- Y₃In₃Se₅S (space group Cm): PBEsol volume per atom 26.9 Å3/atom
- intermetallic TaW₅ (space group C2/m), (100)-oriented surface, film 14.3 angstroms in thickness: PBEsol surface energy σ 4.39 J m⁻²
- hafnium zinc indium nitride (Hf₄ZnInN₂) (space group P-6m2), neutral vacant hafnium site (site 2 of 2), supercell size: 32 atoms, reference: pure elements: PBEsol ΔEf 3.53 eV
- Ba4SbS2 (space group P21/m): r2SCAN unit-cell parameter a 4.730 Å, unit cell dimension b 15.31 Å, unit cell dimension c 7.855 Å
- intermetallic Mo₆CoAg (space group Pm-3), substitutional indium impurity at the silver site, 1 out of 4: HSE06 electronic density of states near the Fermi level (within about 0.4 eV) 0.487 states/eV per atom, spin polarization near the Fermi level -1.97 %, max. atomic spin moment ms 2.404 Bohr magnetons
- intermetallic HfNi₆Sn (space group P4/mmm), neutral tin antisite on the hafnium site, supercell size: 32 atoms, reference: pure elements: SevenNet-l3i5 (machine-learned potential) ΔEf 1.32 eV
- Ti₄W₄Co₄NiPt₃ (space group Immm): r2SCAN electronic density of states near the Fermi level (within about 0.4 eV) 0.862 states/eV per atom, mixing energy relative to TiWCoPt and TiWCoNi in the Pmmm structure 5.728 meV/atom
- intermetallic Pt₆AuCu₅ (space group Immm), neutral vacant copper site (site 2 of 3), 36 atoms/cell: r2SCAN average outward displacement of the defect's nearest neighbors -0.032 Å, largest displacement of a host atom 0.067 Å
- Mg3InAlN4 (space group Cc), neutral N vacancy (next to 1 Al, 1 In and 4 Mg), 36-atom cell, from the pure elements: PBEsol ΔEf 2.28 eV
- yttrium scandium indium nitride (Y₃Sc₂In₃N₈) (space group Cm), neutral vacant nitrogen site (site 8 of 8), supercell size: 32 atoms, reference: pure elements: r²SCAN+D3(BJ) ΔEf 2.99 eV
- Ga₅N₂As₂Sb (space group R3m): r2SCAN unit-cell parameter a 3.742 Å, unit cell dimension c 46.91 Å, mass density 5.676 g cm⁻³, mean nearest-neighbor separation 2.200 Å, minimum nearest-neighbour distance 1.939 Å
- Zn₅CdB₂P₂O₁₄ (space group P1): SevenNet-l3i5 (machine-learned potential) mixing energy relative to Zn₃BPO₇ and Cd₃BPO₇ in the Cm structure -1.010 meV/atom